Simulation summary

| crystal | symmetry | system | method | result |
|---|---|---|---|---|
| BaAu2GeSe2S2 | C2 | at 300 K | r2SCAN+rVV10 | κ_lat (a axis) 1.4 W/m-K; κ_lat (b axis) 0.55 W/m-K; lattice thermal conductivity κl in the c direction 1.9 W/m-K |
| TbCuB5O10 | Ibam | at 600 K | r²SCAN | κ_lat (a axis) 1.4 W/m-K; κ_lat (b axis) 2.9 W/m-K; lattice thermal conductivity κl in the c direction 5.2 W/m-K |
| Fe2ScSi2 | Pbcm | for T = 600 K | r²SCAN | lattice component of thermal conductivity (κl) 7.5 W/m-K; lattice thermal conductivity without isotope scattering 7.6 W/m-K; lattice thermal conductivity at a grain size of 100 nm 5.9 W/m-K; lattice thermal diffusivity 2.5 mm²/s; heat capacity at constant volume (Cv) 3.03 MJ/(m³ K); anharmonic linewidth/frequency (heat-capacity-weighted, %) 1.2 |
| Zn4KSb3O12 | R3 | for T = 300 K | r²SCAN | lattice component of thermal conductivity (κl) 5.3 W/m-K; lattice thermal conductivity without isotope scattering 5.3 W/m-K; lattice thermal conductivity at a grain size of 100 nm 3.0 W/m-K; lattice thermal diffusivity 2.1 mm²/s; heat capacity at constant volume (Cv) 2.53 MJ/(m³ K); anharmonic linewidth/frequency (heat-capacity-weighted, %) 1.5 |
| ScMg2BiO6 | R3 | for T = 600 K | r²SCAN | lattice component of thermal conductivity (κl) 4.4 W/m-K; lattice thermal conductivity without isotope scattering 4.4 W/m-K; lattice thermal conductivity at a grain size of 100 nm 3.0 W/m-K; lattice thermal diffusivity 1.3 mm²/s; heat capacity at constant volume (Cv) 3.34 MJ/(m³ K); anharmonic linewidth/frequency (heat-capacity-weighted, %) 3.0 |
| TiCa2O4 | Pnma | for T = 300 K | r²SCAN | lattice component of thermal conductivity (κl) 6.4 W/m-K; lattice thermal conductivity without isotope scattering 6.5 W/m-K; lattice thermal conductivity at a grain size of 100 nm 4.4 W/m-K; lattice thermal diffusivity 2.9 mm²/s; heat capacity at constant volume (Cv) 2.17 MJ/(m³ K); anharmonic linewidth/frequency (heat-capacity-weighted, %) 1.6 |
| MgIn2GeN4 | I-42m | at 300 K | r²SCAN | κ_lat (a axis) 64 W/m-K; κ_lat (b axis) 64 W/m-K; lattice thermal conductivity κl in the c direction 59 W/m-K |
| Sr3Te2Se | P-3m1 | for T = 300 K | r2SCAN+rVV10 | κ_lat (a axis) 6.3 W/m-K; κ_lat (b axis) 6.3 W/m-K; lattice thermal conductivity κl in the c direction 7.2 W/m-K |
| antifluorite Li2Se | - | for T = 300 K | r²SCAN | lattice component of thermal conductivity (κl) 11 W/m-K; lattice thermal conductivity without isotope scattering 12 W/m-K; lattice thermal conductivity at a grain size of 100 nm 7.1 W/m-K; lattice thermal diffusivity 5.5 mm²/s; heat capacity at constant volume (Cv) 2.02 MJ/(m³ K); anharmonic linewidth/frequency (heat-capacity-weighted, %) 1.9 |
| TmCsSiS4 | P212121 | for T = 300 K | r2SCAN+rVV10 | κ_lat (a axis) 1.0 W/m-K; κ_lat (b axis) 1.5 W/m-K; lattice thermal conductivity κl in the c direction 0.49 W/m-K |
| CuAgF6 | R-3 | for T = 600 K | r²SCAN | lattice component of thermal conductivity (κl) 4.3 W/m-K; lattice thermal conductivity without isotope scattering 4.4 W/m-K; lattice thermal conductivity at a grain size of 100 nm 3.6 W/m-K; lattice thermal diffusivity 1.4 mm²/s; heat capacity at constant volume (Cv) 3.17 MJ/(m³ K); anharmonic linewidth/frequency (heat-capacity-weighted, %) 4.5 |
| orthorhombic PdS2 | Pbca | for T = 300 K | r2SCAN+rVV10 | κ_lat (a axis) 30 W/m-K; κ_lat (b axis) 34 W/m-K; lattice thermal conductivity κl in the c direction 3.0 W/m-K |
| MgInAlTe4 | I-4 | at 600 K | r2SCAN+rVV10 | κ_lat (a axis) 1.6 W/m-K; κ_lat (b axis) 1.6 W/m-K; lattice thermal conductivity κl in the c direction 1.7 W/m-K |
| Pt4ZrHf2Sb4 | I-42m | for T = 300 K | r²SCAN | κ_lat (a axis) 8.5 W/m-K; κ_lat (b axis) 8.5 W/m-K; lattice thermal conductivity κl in the c direction 7.7 W/m-K |
| In3O3N | R-3m | at 600 K | r²SCAN | lattice component of thermal conductivity (κl) 8.7 W/m-K; lattice thermal conductivity without isotope scattering 8.7 W/m-K; lattice thermal conductivity at a grain size of 100 nm 4.7 W/m-K; lattice thermal diffusivity 3.1 mm²/s; heat capacity at constant volume (Cv) 2.84 MJ/(m³ K); anharmonic linewidth/frequency (heat-capacity-weighted, %) 3.3 |
| CuLa3SiS7 | P63 | for T = 300 K | r²SCAN | lattice component of thermal conductivity (κl) 2.6 W/m-K; lattice thermal conductivity without isotope scattering 2.7 W/m-K; lattice thermal conductivity at a grain size of 100 nm 1.7 W/m-K; lattice thermal diffusivity 1.6 mm²/s; heat capacity at constant volume (Cv) 1.65 MJ/(m³ K); anharmonic linewidth/frequency (heat-capacity-weighted, %) 1.5 |